First-principles data

- the reaction CH3C* → CH3* + C* on W(110): RPBE//rev-vdW-DF2 transition-state energy relative to the adsorbed reactant 1.89 eV
- m-zirconia, carbon incorporated on the oxygen sublattice adjacent to a vacancy on the oxygen sublattice (C_O–V_O), lowest-energy configuration for each charge state: HSE (remark: the supercell may bias an open shell's anisotropy; not checked against measurements) thermodynamic transition level ε(0/-1) relative to the valence band maximum at a hydrostatic volumetric strain of -1.5% 4.416 eV, thermodynamic transition level ε(0/-1) relative to the valence band maximum at a hydrostatic volumetric strain of +1.5% 4.404 eV, (0/-1) charge transition level above the VBM at -2% biaxial strain in the (001) plane 4.532 eV, (0/-1) charge transition level above the VBM at +2% biaxial strain in the (001) plane 4.345 eV, ε(0/-1) − E_VBM under [100] uniaxial stress at -1% strain 4.438 eV, ε(0/-1) − E_VBM under [100] uniaxial stress at +1% strain 4.369 eV
- α-germanium, interstitial silicon (Si_i), electrically neutral: HSE (remark: from a small supercell, whose images affect the defect strongly) Si self-force constant along the softest principal axis 4.6 eV/Å², intermediate principal on-site spring constant k_mid of silicon 7.7 eV/Å², maximum principal value of the onsite force-constant tensor Φ_ii of the silicon atom 12.4 eV/Å²
- iridium (Ir) (Fm-3m, #225), one sulfur atom captured by a single vacancy, sulfur with 8 Ir in its first coordination shell: r²SCAN S vibrational energy ħω (lowest of three modes, frozen host lattice) 26 meV, energy quantum of the second-highest of the three localised sulfur vibrations with the host held fixed 26 meV, highest vibrational mode energy ħω of S (host atoms fixed) 36 meV